{"formula": "monazite-type anhydrous calcium sulfate", "xc": "r2SCAN meta-GGA", "mean Bader basin volume (Ca) [Å³]": 11.8, "mean Bader basin volume (S) [Å³]": 3.4, "mean Bader basin volume (O) [Å³]": 14.0}
{"formula": "Pd4Ca3Sb4", "sg": "Immm", "xc": "r2SCAN meta-GGA", "interband ε2 (3 eV)": 12, "interband ε2 (5 eV)": 5.9}
{"formula": "TiMnCu4Al2", "sg": "P4/mmm", "xc": "r2SCAN meta-GGA", "energy of formation [eV/atom]": -0.27}
{"formula": "Al7Ga4Mg3", "sg": "C2/m", "xc": "r2SCAN meta-GGA", "nearest neighbours (Ga–Al) [Å]": 2.50, "nearest neighbours (Mg–Ga) [Å]": 2.87}
{"formula": "AlAg6Ba12", "sg": "Im-3", "xc": "r2SCAN meta-GGA", "field gradient Vzz (Ba) [×10²¹ V/m²]": -4.60, "field gradient's asymmetry (Ba)": 0.87, "quadrupole coupling size (Ba) [MHz]": 26.3, "highest NQR line (Ba) [MHz]": 14.7, "field gradient Vzz (Ag) [×10²¹ V/m²]": 7.55, "field gradient's asymmetry (Ag)": 0.29}
{"formula": "RhTiP", "sg": "P-62m", "xc": "r2SCAN meta-GGA", "electrons per atom (filled shells, Ti 3d)": 2.9, "band centre from the Fermi level (filled shells, Ti 3d) [eV]": -2.36, "electrons per atom (filled shells, Rh 4d)": 8.2, "band centre from the Fermi level (filled shells, Rh 4d) [eV]": -3.48, "electrons per atom (filled shells, P 3p)": 3.7, "band centre from the Fermi level (filled shells, P 3p) [eV]": -5.13}
{"formula": "K3Cu2O4", "sg": "Cmcm", "xc": "r2SCAN meta-GGA", "Neel temperature [K]": 10, "mean field temperature [K]": 34, "Curie Weiss temperature [K]": -35, "magnon bandwidth [meV]": 17, "fastest magnon speed [km/s]": 13}
{"formula": "Ru2LaCP", "sg": "Cmcm", "xc": "HSE06 hybrid DFT", "computed band gap [eV]": 0.00}
{"formula": "KTc(PO4)2", "sg": "R-3", "xc": "r2SCAN meta-GGA", "volume [Å³/atom]": 13.9}
{"formula": "CeRbCsF6", "sg": "P-31c", "xc": "r2SCAN meta-GGA", "mean Bader charge (Cs) [e]": 0.94, "mean Bader charge (Rb) [e]": 0.92, "mean Bader charge (Ce) [e]": 2.61, "mean Bader charge (F) [e]": -0.75}
{"formula": "Y6Sb3As2Se", "sg": "C2/m", "xc": "r2SCAN+rVV10", "energy of formation [eV/atom]": -1.67}
{"formula": "NbTaZr", "sg": "I4mm", "xc": "r2SCAN meta-GGA", "reflectance (450 nm) [%]": 49, "reflectance (550 nm) [%]": 55, "reflectance (633 nm) [%]": 61, "reflectance (650 nm) [%]": 63}